formula; symmetry; system; functional; remark; surface energy σ [J/m2]
(100) WRuO4 surface; Cmmm; 10.2 Å film; PET-MAD-S 1.6 (machine-learned potential); -; 1.74
(111) NiAg3 surface; Pm-3m; 4.5 Å film; r²SCAN; doubtful: it includes the strain energy of another functional's geometry; 1.06
(100) Rh3Co2Al5 surface; C2/m; 12.0 Å film; SevenNet-0 (machine-learned potential); -; 2.26
LiZrSiP; P4/nmm; (100) surface, 5.3 Å film; PBE; doubtful: it includes the strain energy of another functional's geometry; 1.92